Computed values

## BaCa$_{3}$(CO$_{3}$)$_{4}$ [R32]
r2SCAN results
5p-projected electron count per Ba site in the occupied bands: 5.9
VBM-referenced center of mass of the occupied Ba 5p partial DOS: -10.81 eV
2p-projected electron count per C site in the occupied bands: 1.4
VBM-referenced center of mass of the occupied C 2p partial DOS: -5.97 eV
2p-projected electron count per O site in the occupied bands: 4.9
VBM-referenced center of mass of the occupied O 2p partial DOS: -3.16 eV

## Ni12SnGe3 [P4/mmm]
r2SCAN results
4s-projected electron count per Ge site in the occupied bands: 1.5
DOS-weighted average of E − E$_{F}$ over occupied Ge 4s states: -9.79 eV
4p-projected electron count per Ge site in the occupied bands: 3.0
DOS-weighted average of E − E$_{F}$ over occupied Ge 4p states: -4.94 eV

## Ho$_{2}$CdGe$_{2}$ (holmium cadmium germanide) [P4/mbm]
r2SCAN results
4p-projected electron count per Ge site in the occupied bands: 3.2
DOS-weighted average of E − E$_{F}$ over occupied Ge 4p states: -2.96 eV

## Mg1 Rh6 Ru1 [P4/mmm]
r2SCAN results
4d-projected electron count per Ru site in the occupied bands: 7.1
DOS-weighted average of E − E$_{F}$ over occupied Ru 4d states: -3.18 eV
4d-projected electron count per Rh site in the occupied bands: 8.2
DOS-weighted average of E − E$_{F}$ over occupied Rh 4d states: -2.84 eV

## CaTiSb(PO$_{4}$)$_{3}$ [R3c]
r2SCAN results
3d-projected electron count per Ti site in the occupied bands: 1.9
VBM-referenced center of mass of the occupied Ti 3d partial DOS: -4.30 eV
5s-projected electron count per Sb site in the occupied bands: 1.6
VBM-referenced center of mass of the occupied Sb 5s partial DOS: -5.63 eV
5p-projected electron count per Sb site in the occupied bands: 1.4
VBM-referenced center of mass of the occupied Sb 5p partial DOS: -4.45 eV

## Cs$_{4}$Rb$_{3}$AgF$_{8}$ (cesium rubidium silver fluoride) [C2/m]
r2SCAN results
5p-projected electron count per Cs site in the occupied bands: 5.9
VBM-referenced center of mass of the occupied Cs 5p partial DOS: -6.81 eV
4p-projected electron count per Rb site in the occupied bands: 6.0
VBM-referenced center of mass of the occupied Rb 4p partial DOS: -8.87 eV
4d-projected electron count per Ag site in the occupied bands: 10
VBM-referenced center of mass of the occupied Ag 4d partial DOS: -0.97 eV

## Ba$_{3}$Ca$_{2}$Ag$_{4}$ intermetallic [C2/m]
r2SCAN results
5p-projected electron count per Ba site in the occupied bands: 6.0
DOS-weighted average of E − E$_{F}$ over occupied Ba 5p states: -14.42 eV
4d-projected electron count per Ag site in the occupied bands: 9.9
DOS-weighted average of E − E$_{F}$ over occupied Ag 4d states: -4.99 eV

## Mg$_{14}$CoNi intermetallic [Amm2]
r2SCAN results
3d-projected electron count per Co site in the occupied bands: 8.0
DOS-weighted average of E − E$_{F}$ over occupied Co 3d states: -2.19 eV
3d-projected electron count per Ni site in the occupied bands: 9.1
DOS-weighted average of E − E$_{F}$ over occupied Ni 3d states: -1.44 eV

## Bi$_{7}$ScTi$_{6}$O$_{24}$ (bismuth scandium titanium oxide) [P1]
r2SCAN results
3d-projected electron count per Ti site in the occupied bands: 2.0
VBM-referenced center of mass of the occupied Ti 3d partial DOS: -3.42 eV
2p-projected electron count per O site in the occupied bands: 4.9
VBM-referenced center of mass of the occupied O 2p partial DOS: -2.74 eV

## PbCu$_{2}$F$_{6}$ (lead copper fluoride) [C2/m]
r²SCAN+U results
2p-projected electron count per F site in the occupied bands: 5.7
VBM-referenced center of mass of the occupied F 2p partial DOS: -3.23 eV

## CoRhTe$_{4}$ (cobalt rhodium telluride) [P2$_{1}$/c]
r2SCAN results
3d-projected electron count per Co site in the occupied bands: 7.9
DOS-weighted average of E − E$_{F}$ over occupied Co 3d states: -2.01 eV
4d-projected electron count per Rh site in the occupied bands: 8.3
DOS-weighted average of E − E$_{F}$ over occupied Rh 4d states: -3.20 eV
5s-projected electron count per Te site in the occupied bands: 1.8
DOS-weighted average of E − E$_{F}$ over occupied Te 5s states: -12.19 eV

## HfZr$_{2}$TiCu$_{2}$ intermetallic [P4mm]
r2SCAN results
5d-projected electron count per Hf site in the occupied bands: 3.2
DOS-weighted average of E − E$_{F}$ over occupied Hf 5d states: -1.92 eV
4d-projected electron count per Zr site in the occupied bands: 3.2
DOS-weighted average of E − E$_{F}$ over occupied Zr 4d states: -1.66 eV
3d-projected electron count per Ti site in the occupied bands: 2.9
DOS-weighted average of E − E$_{F}$ over occupied Ti 3d states: -1.51 eV

## Cu$_{2}$Au$_{6}$In intermetallic [C2/m]
r2SCAN results
3d-projected electron count per Cu site in the occupied bands: 9.8
DOS-weighted average of E − E$_{F}$ over occupied Cu 3d states: -2.49 eV
5d-projected electron count per Au site in the occupied bands: 9.7
DOS-weighted average of E − E$_{F}$ over occupied Au 5d states: -4.71 eV
5s-projected electron count per In site in the occupied bands: 1.3
DOS-weighted average of E − E$_{F}$ over occupied In 5s states: -6.39 eV

## La6AmO12 [R-3]
r2SCAN results
5f-projected electron count per Am site in the occupied bands: 5.7
VBM-referenced center of mass of the occupied Am 5f partial DOS: -1.57 eV
2p-projected electron count per O site in the occupied bands: 4.7
VBM-referenced center of mass of the occupied O 2p partial DOS: -1.64 eV

## Hg$_{3}$AsO$_{4}$ [P2$_{1}$/c]
r2SCAN results
5d-projected electron count per Hg site in the occupied bands: 9.9
VBM-referenced center of mass of the occupied Hg 5d partial DOS: -5.75 eV
4s-projected electron count per As site in the occupied bands: 0.5
VBM-referenced center of mass of the occupied As 4s partial DOS: -9.39 eV
4p-projected electron count per As site in the occupied bands: 1.2
VBM-referenced center of mass of the occupied As 4p partial DOS: -5.36 eV

## EuPtIn$_{4}$ intermetallic [Cmcm]
r2SCAN results
5s-projected electron count per In site in the occupied bands: 1.1
DOS-weighted average of E − E$_{F}$ over occupied In 5s states: -5.62 eV
5p-projected electron count per In site in the occupied bands: 1.9
DOS-weighted average of E − E$_{F}$ over occupied In 5p states: -3.16 eV